{"formula": "transition state of the gas-phase ligand exchange Cu(dmap)2 + AlH(CH3)2 → CuH(dmap) + Al(dmap)(CH3)2", "case": "doublet path, step 2 of 2; dmap: 1-dimethylamino-2-propoxide", "xc": "ωB97X-D3(BJ)", "distance between the Cu and O atoms whose bond is broken in the reaction [Å]": 2.08, "MBO of the Cu–O bond that breaks in the reaction": 0.29, "distance between the Al and H atoms whose bond is broken in the reaction [Å]": 2.89, "MBO of the Al–H bond that breaks in the reaction": 0.00, "r_Cu–H (bond formed during the reaction) [Å]": 1.55, "Mayer bond index of the Cu-H bond that the reaction creates": 0.89}
{"formula": "reactant complex of the gas-phase protolysis Cu(dmap)2 + (CH3)2NNH2 → Cu(CH3N(CH3)NH)(dmap) + Hdmap", "case": "doublet; Hdmap: 1-dimethylamino-2-propanol, dmap: 1-dimethylamino-2-propoxide", "xc": "ωB97X-D3(BJ)", "distance between the Cu and O atoms whose bond is broken in the reaction [Å]": 1.91, "MBO of the Cu–O bond that breaks in the reaction": 1.00, "distance between the H and N atoms whose bond is broken in the reaction [Å]": 1.02, "MBO of the H–N bond that breaks in the reaction": 0.96, "r_Cu–N (bond formed during the reaction) [Å]": 2.29, "Mayer bond index of the Cu-N bond that the reaction creates": 0.24}
{"formula": "the reactant complex of the gas-phase protolysis Cu(dmap)2 + HCOOH → Cu(HCOO)(dmap) + Hdmap", "case": "doublet; Hdmap: 1-dimethylamino-2-propanol, dmap: 1-dimethylamino-2-propoxide", "xc": "ωB97X-D3(BJ)", "distance between the Cu and O atoms whose bond is broken in the reaction [Å]": 1.91, "MBO of the Cu–O bond that breaks in the reaction": 1.01, "distance between the H and O atoms whose bond is broken in the reaction [Å]": 1.06, "MBO of the H–O bond that breaks in the reaction": 0.77, "r_Cu–O (bond formed during the reaction) [Å]": 3.90, "Mayer bond index of the Cu-O bond that the reaction creates": 0.00}
{"formula": "intermediate of the gas-phase ligand exchange Cu(hfac)(cod) + AlH3 → CuH(cod) + AlH2(hfac)", "case": "singlet, with both the old and the new bonds; cod: 1,5-cyclooctadiene, hfac: hexafluoroacetylacetonate", "xc": "ωB97X-D3(BJ)", "distance between the Cu and O atoms whose bond is broken in the reaction [Å]": 2.05, "MBO of the Cu–O bond that breaks in the reaction": 0.29, "distance between the Al and H atoms whose bond is broken in the reaction [Å]": 1.70, "MBO of the Al–H bond that breaks in the reaction": 0.53, "r_Cu–H (bond formed during the reaction) [Å]": 1.62, "Mayer bond index of the Cu-H bond that the reaction creates": 0.46}
{"formula": "Cu(C₂H₅)(acac) + Al(C₂H₅)₂(acac) product channel of the gas-phase Cu(acac)2 + Al(C₂H₅)₃ reaction", "case": "acac: acetylacetonate", "xc": "ωB97X-D3(BJ)", "distance between the Cu and O atoms of the reacting bond in the first reactant [Å]": 1.92, "Mayer bond order (MBO) of the reactive Cu–O bond in the first reactant": 1.16, "q(Cu) (Hirshfeld, reactant 1) [e]": 0.65, "d(Al–C) of the reacting bond in the second reactant [Å]": 1.96, "Mayer bond index for the Al-C bond that reacts in the second reactant": 1.03, "Hirshfeld charge on Al in the second reactant [e]": 0.57}